r²SCAN+rVV10 gives monoclinic (P21/c) HfO2 with Al on 3.12% of the cation sites and V on 3.12% of the cation sites (stress-free, one quasi-random Hf30AlVO64 cell) a monoclinic angle of 99.0 degrees and a volume per cation site of 34.03 Å³.
DFT-HSE06 gives the zinc-vacancy pair (Zn_Si–V_Si) in Si (charge -2, spin 1, about C3v symmetry, nucleus: Si with 3 Si at 2.37 Å, with the most spin, mean of 3 alike) a net spin on the atom (in its Voronoi cell) of 0.365 electrons, a net s spin on the atom (in its PAW sphere) of 0.053 electrons and a net p spin on the atom (in its PAW sphere) of 0.112 electrons.
r²SCAN+rVV10 on r²SCAN geometries gives an extra Ru atom in hydrogenated amorphous silicon nitride (SiN:H) with 20% H (charge +3, Fermi level at mid-gap, mean over cells' lowest sites) (remark: not checked against measurements; the glass is a bond-switching model; charge or spin leaves the guest in some cells; an electronic state is unsure; the guest binds to a flaw of the glass in some cells) a solution energy (against bulk Ru) of 6.57 eV and a solution energy (against a free Ru atom) of -0.10 eV.
PBEsol on HSE06 geometries gives an oxygen vacancy (V_O) in zircon-type HfSiO4 (charge -1, spin 1/2, about Cs symmetry, nucleus: Hf with 7 O at 2.14 to 2.76 Å, with the most spin) (remark: hardly checked against measurements for such a metal; this charge is never the stable one; the orbital term is left out, and may be large; the isotropic part lacks core polarization) an isotropic ¹⁷⁷Hf hyperfine coupling a of -28.6 MHz and an axial ¹⁷⁷Hf hyperfine coupling b (A∥ = a + 2b) of -9.07 MHz.
LAK on r²SCAN geometries gives an In atom (neighbours O at 2.10, 2.15, 2.16, 2.17 and 2.23 Å; nearest metal In at 3.23 Å; 5.01 Å from the defect) at interstitial H (charge 0; as a hydroxyl; nearest metals Ga at 2.4 Å, Ga at 2.6 Å, In at 2.7 Å, In at 2.8 Å and Ga at 2.8 Å) in amorphous indium gallium oxide with an atomic In:Ga ratio of 1:1 (remark: not checked against measurements; a learned potential made the glass; the isotropic part lacks core polarization; this form is never the stable one in HSE06) an isotropic ¹¹⁵In hyperfine coupling of 57.5 MHz, a principal ¹¹⁵In hyperfine value (smallest in size) of 56.7 MHz, a principal ¹¹⁵In hyperfine value (middle in size) of 57.0 MHz and a principal ¹¹⁵In hyperfine value (largest in size) of 58.9 MHz.
RPBE-D3//r²SCAN+rVV10 predicts that AlMe3 adsorbed on bare α-Al2O3(1-102) (non-dissociative adsorption, θ = 0.82 nm⁻²) (remark: not checked against measurements) has an adsorption energy (against half a free Al2Me6 molecule) of -1.79 eV.
PBE0-D3(BJ) on r²SCAN+rVV10 geometries gives the reaction Si-C + HF → Si-F + H-C of one molecule with one Si-C bond in hydrogen-free a-SiOC containing 9 at.% carbon (Si42C10O64 cell) (for a representative 1.89 Å bond between the Si under attack (bound to 2 O, 2 C) and the leaving-group C (bound to 4 Si, at 84°, 103° and 112° to the bond)) (remark: the same calculation in r2SCAN+rVV10 missed its lab check on reaction energies; the glass is a bond-switching model) a reaction energy (from the free gas and the empty glass, negative if favourable) of -0.25 eV.
DFT-HSE06 gives a silicon vacancy (V_Si) near the interface of SiO2 with (001)-oriented Si0.75Ge0.25 coherently strained to silicon (d_int = 8.9 Å in Si0.75Ge0.25 (interface #2), 1NN shell: 1 Ge, 3 Si) (remark: one site in one model; this method missed its lab check) an isotropic Si-29 hyperfine coupling of the atom with the most spin (charge state +1) of -314.8 MHz.
r²SCAN+rVV10 gives the reaction O-AlMe(OiPr)* + H2O → O-Al(OH)(OiPr)* + CH4 (co-reactant's ligand exchange; following O-H* + AlMe2(OiPr) → O-AlMe(OiPr)* + CH4; the grafted Al is bonded to one O and one OH of the surface) on hydroxylated (101) surface of α-cristobalite SiO2, 4.9 OH nm⁻², all single silanols (lateral cell area of 1.63 nm²) a zero-point correction to the activation barrier (from the adsorbed state) of -0.11 eV, a zero-point correction to the transition-state energy (relative to the separated reactants) of -0.01 eV, a zero-point correction to the adsorption energy before reaction of 0.10 eV and a zero-point correction to the reaction energy (from the separated reactants to the separated products) of 0.04 eV.
ωB97X-D3(BJ) predicts that gaseous ZnEt2(AsH3)⁻ (doublet, anion of: (arsine)diethylzinc) (remark: the ion is at best metastable) has a Hirshfeld charge on the Zn atom of 0.31 e, a Hirshfeld charge on each ethyl ligand of -0.41 e, a Hirshfeld charge on the arsine ligand of -0.49 e, a Hirshfeld spin population on the Zn atom of 0.15, a Hirshfeld spin population on each ethyl ligand of 0.04 and a Hirshfeld spin population on the arsine ligand of 0.77.
transition-state theory on r²SCAN+rVV10 predicts that the reaction O-H* + Hf(NMe2)4 → O-Hf(NMe2)3* + HNMe2 (Hf(NMe2)4 = tetrakis(dimethylamido)hafnium) at a full inhibitor layer of aniline (bound by aniline + OH* → C6H6N* + H2O; 2.7 per nm²) on amorphous TiO2 with 4.1 OH per nm² (1.46 nm² cell, gas at 10 Pa) (remark: not checked against measurements; a surface atom is drawn up, over an unknown barrier; one patch of a glass that a learned potential made; with estimated vibrations) has a log10 of the net rate per site in s⁻¹, ignoring competing reactions (150 °C) of -1.2, a log10 of the net rate per site in s⁻¹, ignoring competing reactions (250 °C) of 2.4 and a log10 of the net rate per site in s⁻¹, ignoring competing reactions (350 °C) of 2.9.
r²SCAN+rVV10 gives an N atom (bonded to 2 C and Si, and to W of the surface) of intact adsorbed SiMe3(NMe2) on bare W(110) (coverage 0.88 per nm²) a bond length N-C of 1.48 Å, a bond length N-Si of 1.83 Å, a bond length N-W (to the surface) of 2.41 Å and a height above the adsorbate-free surface's top heavy atom of 2.5 Å.
RPBE gives nitrogen at the coincidence-lattice interface of iridium (111) with the titanium-terminated (111) face of TiN (solute coverage 1 atom per 1.02 nm², 16:13 coincidence cell, 13.9° rotation, TiN strained 0.8% and 0.8%) (remark: the same calculation in r2SCAN missed its lab check; an idealized interface, with no sites tried inside the TiN; the conductor would break within itself first) a Rice-Wang change in the work of separation per solute atom (negative if embrittling) (solute on the TiN fracture surface) of -2.88 eV.
r²SCAN with HSE06 band edges predicts that arsenic replacing niobium (As_Nb) in ferroelectric LiNbO3 (No. 161) (remark: the carriers may be the host's own; a charge may not be stable; the host's gap is unsure; the carriers probably lie mostly on the host's atoms) has a transition level above valence band (+4/0) of 1.15 eV and a transition level below conduction band (+4/0) of 3.89 eV.
ωB97M-V/SMD//B3LYP-D4 with no outer waters predicts that aqueous [Ag(NH3)3]⁺ (distorted T-shaped, singlet) has a lowest Wiberg bond order from Ag to ammonia of 0.10 and a highest Wiberg bond order from Ag to ammonia of 0.24.
r²SCAN on HSE06 geometries predicts that an aluminum-on-nitrogen antisite defect (Al_N) in aluminum nitride AlN (charge +3, spin 1/2, about C1 symmetry, nucleus: N with 4 Al at 1.87 to 1.92 Å, 2.8 Å from the atom with the most spin) (remark: this charge is never the stable one; in a test radical the isotropic part was over 25% off the all-electron value) has an isotropic ¹⁴N hyperfine coupling a of 22.9 MHz and an axial ¹⁴N hyperfine coupling b (A∥ = a + 2b) of 2.91 MHz.